Computed values

Task: estimate the PBE result for Y3TlZnP4 in P-43m (-1.6% biaxial strain in the (001) plane) (remark: without LO-TO splitting).
Answer: ω_max(Γ) 303 cm^-1

Task: estimate the PET-OMat-S (machine-learned potential) result for tetragonal Co1 Si2 Ta1 Zr1 in I4̄m2 (remark: without LO-TO splitting).
Answer: ω_max(Γ) 502 cm^-1

Q: What does PBEsol give for cubic In1 O3 W1 in Pm3̄m (under uniaxial strain of +1.5% in the [001] direction, other dimensions fixed) (remark: without LO-TO splitting)?
A: The ω_max(Γ) is 478 cm^-1.

Q: What does MACE-MPA-0 (machine-learned potential) give for tetragonal O8 Si1 Ti1 Zr2 in I4̄m2 (remark: without LO-TO splitting)?
A: The ω_max(Γ) is 901 cm^-1.